DFT results

| compound | symmetry | method | result |
|---|---|---|---|
| Mn2As | Pnma | r2SCAN | average Bader volume of Mn 12.4 Å3; average Bader volume of As 21.1 Å3 |
| Ra₃Ca₂Si₂N₆ | C2/c, no. 15 | r2SCAN | mean atoms-in-molecules (AIM) charge on Ra 1.42 e; mean atoms-in-molecules (AIM) charge on Ca 1.46 e; mean atoms-in-molecules (AIM) charge on Si 3.07 e; mean atoms-in-molecules (AIM) charge on N -2.22 e |
| NaCrTiS₄ (sodium chromium titanium sulfide) | Cm, no. 8 | r2SCAN | b-axis electron effective mass 0.30 m₀ |
| ScPS4 | P-1 | r²SCAN+rVV10 shifted to the HSE06 gap | 589 nm refractive index for polarization 28° off the c-axis 2.40; refractive index n at 24° from [010] (λ = 589 nm) 2.52; refractive index at 589 nm nearly normal to the bc plane 2.67 |